1. SnZnInLa in Pmmm: r²SCAN density 7.142 g/cm³, mean distance to the nearest neighbour 3.269 Å, lattice constant a 4.570 Å, lattice constant b 4.675 Å, lattice constant c 4.765 Å, mean distance from the Zn site to its 12 nearest neighbours 3.302 Å
2. CuHg2AlSe3S in Cm: HSE06 volume 24.6 Å³ per atom
3. Heusler Co2MnGe, -0.8% uniaxial strain parallel to [111]: HSE06 lowest optical phonon at the zone centre (negative if imaginary) 212.5 cm⁻¹
4. MoZrSe3Te in P3m1: BEEF-vdW density of states within about 0.2 eV of the Fermi level 0.338 states/eV per atom
5. Al8PAs7 in R3m: PBEsol long-wavelength refractive index (mean over directions) 3.057
6. MoTa in Cmme: HSE06 density of states within about 0.2 eV of the Fermi level 0.589 states/eV per atom, mean Fermi velocity 6.495 10⁵ m/s
7. Ga2InPAs2 in P3m1: r²SCAN computed smallest direct gap 0.495 eV
8. Pd2YMg in P4/mmm: PET-OMat-S (machine-learned potential) bulk modulus 85 GPa
9. B1 VC, +3.38% shear, axes [110] and [001]: r²SCAN (remark: without LO-TO splitting) top optical phonon 533 cm⁻¹
10. TaW2ReP4 in C2: PBEsol (remark: without LO-TO splitting) top optical phonon 434 cm⁻¹
11. YFe2Zn in R3m: PBEsol density 6.690 g/cm³, mean distance to the nearest neighbour 2.492 Å, lattice constant a 3.941 Å, lattice constant c 14.72 Å, mean distance from the Fe site to its 6 nearest neighbours 2.378 Å
12. Zn4SSe2Te in I-4: PET-OMat-S (machine-learned potential) shear modulus (Hill average) 26.78 GPa, Young's modulus (Hill average) 68.96 GPa, elastic constant C11 76.75 GPa, elastic constant C12 43.25 GPa, elastic constant C13 42.72 GPa, elastic constant C33 76.38 GPa